Simulation summary

4H-SiC in P63mc, interstitial Ru, 4H polytype, charge -1, spin 1/2, about C1 symmetry, nucleus: C with 4 Si at 1.80 to 2.02 Å and 1 Ru at 2.17 Å, 2.17 Å from the atom with the most spin; r2SCAN on HSE06 geometries (remark: in a test radical the isotropic part was over 25% off the all-electron value); isotropic ¹³C hyperfine coupling a: 5.35 MHz; axial ¹³C hyperfine coupling b (A∥ = a + 2b): 4.26 MHz
carbon (C) in #227, S_C–Mg_C pair, charge +1, spin 1/2, about C3v symmetry, nucleus: C with 4 C at 1.50 to 1.60 Å and 1 Mg at 1.95 Å, 1.59 Å from the atom with the most spin, mean of 3 alike; PBEsol on HSE06 geometries; isotropic ¹³C hyperfine coupling a: -2.18 MHz; axial ¹³C hyperfine coupling b (A∥ = a + 2b): 2.81 MHz; net spin on the atom (in its Voronoi cell): 0.019 electrons